compound	space group	case	theory	nearest-neighbor distance averaged over all atoms [Å]	film thickness measured between the outermost atomic centers [Å]	min. internuclear distance [Å]
CuSnSb2	I-42d	(110) surface, 6.5 Å film	DFT (r2SCAN)	2.590	5.182	2.485